First-principles data

Formula	Space group	Functional	Result
triclinic Lu3CuO6	P-1, No. 2	r²SCAN+U	atomic volume 12.2 Å³/atom
monoclinic YFe10Si2	C2/m, No. 12	DFT-r2SCAN	ΔEf -0.18 eV/atom
normal spinel magnesium indium sulfide	-	DFT-r2SCAN	bulk modulus 73 GPa
cubic Co7Pt	Fm-3m, No. 225	DFT-r2SCAN	ΔEf -0.01 eV/atom
tetragonal Bi2OS2	P4/nmm, No. 129	AMSET without the carriers' screening of phonons (r²SCAN's bands fitted to HSE06's, with spin-orbit coupling)	electron mobility at 600 K (AMSET) 59 cm² V⁻¹ s⁻¹; n-type PF_max at 600 K calculated with AMSET 17.2 μW/(cm K²); Seebeck coefficient calculated with AMSET at 600 K and an electron concentration of 10¹⁹ cm⁻³ -327 uV/K; ZT at optimal n-type doping (T = 600 K, assumed κL) 0.72; AMSET electron mobility along the second-best axis at 600 K 89 cm² V⁻¹ s⁻¹; polar optical phonon scattering rate of electrons in the pure crystal at 600 K 136.6 per ps
trigonal TiIr3Al2	P-3m1, No. 164	DFT-r2SCAN	ΔEf -1.00 eV/atom
tetragonal CuZnGa4	P4/mmm, No. 123	DFT-r2SCAN	root-mean-square Fermi speed ⟨v_F²⟩^(1/2) 10.78 10⁵ m/s; a-axis plasma frequency 8.33 eV; plasma energy along the b direction 8.33 eV; ωp,c 4.68 eV
cubic Li2Pd3B	P4332, No. 212	DFT-r2SCAN	second-highest principal plasma energy divided by the highest 1; α_sol (flat surface) 39 %; T_vis (daylight, 10 nm thick film) 27 %; negative of the ratio of the real to the imaginary part of the permittivity at 633 nm 0.116; spectral reflectance at 633 nm 53 %; reflectance difference between polarizations at 633 nm 0 points